Simulation summary

bare, unpassivated (100) TiN, surface Ti atom (bonded to 5 N, and to F of the adsorbate; 0.1 Å above the adsorbate-free surface's top heavy atom; one of 2 alike) beside reacted XeF2 (split into Xe (on Ti) and 2 × F (on Ti)), adsorbed at a surface density of 0.86 × 10¹⁴ per cm² | r2SCAN+rVV10 (remark: other products may be lower) | shortest Ti–N bond: 2.12 Å | largest bonded Ti–N distance: 2.26 Å | substrate–adsorbate bond distance d(Ti–F): 1.82 Å